Computed values

PBE predicts that ordered Al0.5Ga0.5N (space group P3m1) (-1.5% [1-100] uniaxial strain) has an electron effective mass of 0.23 m_0.

LDA predicts that baddeleyite-type TaNO (+0.75% [100] uniaxial strain) has an electron effective mass of 0.82 m_0.

r²SCAN gives ordered Ge0.25Si0.75O2 (space group Immm) (biaxial ε_∥ = +1.5%, (010) plane) an electron effective mass of 0.42 m_0.

r2SCAN+D3(BJ) predicts that AlB4N3As2 (space group Cm) has an electron effective mass of 0.55 m_0.